At the r2SCAN molecular dynamics level, the recoil ejection of W from the surface of initially bare W(110), then modified (added Cl: 4.7 per nm²) (kick along the outward normal to the W atom, which has 10 W-W and 2 W-Cl bonds to the surface and lies 1.83 Å below the highest atom, 0.85 nm² cell at 0 K, one trajectory after a recoil of 13.31 eV) shows a magnetic moment within the W's atomic spheres (at 158.46 fs) of 4.36 μB, a magnetic moment within the W's atomic spheres (at 203.11 fs) of 4.43 μB, a magnetic moment within the W's atomic spheres (at 252.23 fs) of 4.47 μB, a magnetic moment within the W's atomic spheres (at 314.75 fs) of 4.55 μB and a magnetic moment within the W's atomic spheres (at 377.26 fs) of 4.56 μB.